| crystal | space group | case | theory | result |
|---|---|---|---|---|
| ZrAu | No. 129 | Ag atom occupying an Au lattice site (AgAu), 1 in every 16 substituted | HSE06 hybrid DFT | D(E) averaged from about 0.4 eV below to about 0.4 eV above EF 0.424 states/eV per atom |
| BaZnPb | No. 194 | - | r2SCAN meta-GGA | calculated HOMO-LUMO energy gap ΔEHL 0.000 eV |
| CrIr₂Pd | No. 166 | (112̄0) slab, film thickness 4.0 Å | PET-OMat-S (machine-learned potential) | surface energy γ 2.43 J m⁻² |
| La3Au8Al3 | P-1 | neutral Au vacancy (site 1 of 4), 28-atom cell | r2SCAN meta-GGA | D(E) averaged from about 0.4 eV below to about 0.4 eV above EF 0.514 states/eV per atom |